Simulation summary

DD-PBE0 on HSE06 geometries gives the (Si_{Al} + v_{O}) complex in θ-alumina (C2/m, no. 12) (charge 0, spin 1/2, on the Al site with 4 O at a mean 1.77 Å and the O site with 3 Al at a mean 1.79 Å, about C1 symmetry, nucleus: Si with 3 O at 1.70 to 1.75 Å and 1 Al at 2.45 Å, part of the defect, 3.27 Å from the atom with the most spin) (remark: the isotropic part lacks core polarization) an isotropic ²⁹Si hyperfine coupling a of -397 MHz and an axial ²⁹Si hyperfine coupling b (A∥ = a + 2b) of -23.2 MHz.